Computed values

r²SCAN+rVV10 run on C10H4O2S4 [P-1] finished: heat of formation = -0.06 eV atom⁻¹
r²SCAN+rVV10 run on C13H12N2O4S2 [P-1] finished: heat of formation = -0.15 eV atom⁻¹
r2SCAN run on CaScPd2Al4 [Amm2] finished: heat of formation = -0.73 eV atom⁻¹
r²SCAN+rVV10 run on CsAgCl4 [C2/c] finished: heat of formation = -1.16 eV atom⁻¹
r²SCAN+rVV10 run on C12H12BiI3N2 [P-1] finished: heat of formation = -0.10 eV atom⁻¹
r2SCAN run on Mg4ZnIn5 [P4/mmm] finished: heat of formation = -0.08 eV atom⁻¹
r2SCAN run on PtCu2Au6 [C2/m] finished: heat of formation = -0.01 eV atom⁻¹
r2SCAN run on V4Ni5Rh4 [I4/m] finished: heat of formation = -0.25 eV atom⁻¹
r2SCAN run on Na2AgInF6 [R3] finished: heat of formation = -2.56 eV atom⁻¹
r2SCAN run on BiCdNpO6 [P-31c] finished: heat of formation = -1.93 eV atom⁻¹
r2SCAN run on Ba3YPd2O9 [P-3m1] finished: heat of formation = -2.10 eV atom⁻¹
r²SCAN+U+rVV10 run on FeCl3 [P312] finished: heat of formation = -1.05 eV atom⁻¹ [experimental value: FeCl3 (R-3): formation enthalpy = -399.49 kJ/mol, or -1.0351 eV/atom (298.15 K)]
r2SCAN run on YPt5Sb [P4/mmm] finished: heat of formation = -0.78 eV atom⁻¹
r2SCAN run on Mg2PdGa8 [P4/mmm] finished: heat of formation = -0.14 eV atom⁻¹
r2SCAN run on FePt6Ag [P4/mmm] finished: heat of formation = -0.16 eV atom⁻¹
r2SCAN run on Nb3C2P [P63/mmc] finished: heat of formation = -0.76 eV atom⁻¹
r²SCAN+U run on brannerite-type CuV2O6 [C2/m] finished: heat of formation = -1.99 eV atom⁻¹
r2SCAN run on Zr4Ni [C2/m] finished: heat of formation = -0.09 eV atom⁻¹
r2SCAN run on Am2CrGa6 [Fm-3m] finished: heat of formation = -0.44 eV atom⁻¹
r²SCAN+rVV10 run on Th6IrCl15 [Im-3m] finished: heat of formation = -2.31 eV atom⁻¹
r²SCAN+rVV10 run on Cs3Sn2GeBr9 [P-3m1] finished: heat of formation = -1.31 eV atom⁻¹
r2SCAN run on Y5In2Ga2 [Cmce] finished: heat of formation = -0.61 eV atom⁻¹
r²SCAN+rVV10 run on RbBiAuCl6 [C2] finished: heat of formation = -1.16 eV atom⁻¹
r2SCAN run on Mg3Pt12Sb [P4/mmm] finished: heat of formation = -0.53 eV atom⁻¹